formula & symmetry & system & theory & result \\
\hline
rhombohedral YOF & - & element: F & GIPAW in r2SCAN-L, on the structure from r2SCAN & mean ¹⁹F NMR shift -91 ppm; largest NMR shielding tensor span among fluorine-19 sites 73 ppm \\
Ba₃Co₂F₁₂ & No. 224 & element: F & an NMR calculation (GIPAW in r2SCAN-L, calibrated on measured shifts) & mean ¹⁹F NMR shift -356 ppm \\
BaKrF₈ & No. 89 & element: F & an NMR calculation (GIPAW in r2SCAN-L, calibrated on measured shifts) & mean ¹⁹F NMR shift 767 ppm \\